Calculated properties

Ag2CuSn [Fm-3m, No. 225]
functional: SevenNet-0 (machine-learned potential)
energy of formation: 0.1 eV/atom

Hg6S5Te [R3]
functional: PBEsol
energy of formation: -0.2 eV/atom

Ag2SrO2 [P-3m1]
functional: PBEsol
energy of formation: -1.1 eV/atom

Sn6Ge5Si5 [P3m1]
functional: r2SCAN
energy of formation: 0.1 eV/atom